At the r²SCAN level, BaAlRhO4 in R-3m shows a calculated bandgap energy of 0.32 eV.
At the GGA-PBEsol level, VPdZn6 in P4/mmm, No. 123 shows a calculated bandgap energy of 0.00 eV.
According to r2SCAN+U, MgNiCoO4 in Imma, No. 74 has a calculated bandgap energy of 1.44 eV.
According to HSE, Zr2N2Te in P63/mmc has a calculated bandgap energy of 0.00 eV.
According to r²SCAN, ScTa3N6 in C2, No. 5 has a calculated bandgap energy of 0.99 eV.
According to r²SCAN, W3SiN6 in Cm, No. 8 has a calculated bandgap energy of 0.00 eV.
At the HSE level, lanthanum oxide hydroxide in P21/m, No. 11 shows a calculated bandgap energy of 5.43 eV.
At the HSE level, Rb7Li5Cd3Mn2Fe2S14 in Cm, No. 8 shows a calculated bandgap energy of 2.07 eV.
At the QSGW level, β-boron trioxide in Cmc21, No. 36 shows a calculated bandgap energy of 13.49 eV. Experimentally, B2O3 (phase not stated) has a band gap of 9.0 eV.
According to r²SCAN, Ca5VP4 in Pmc21, No. 26 has a calculated bandgap energy of 0.00 eV.
According to r2SCANh, CrNb9O7 in P4/mmm, No. 123 has a calculated bandgap energy of 0.00 eV.
At the r2SCAN+rVV10 level, Ba2OSe in Pmmn, No. 59 shows a calculated bandgap energy of 2.37 eV.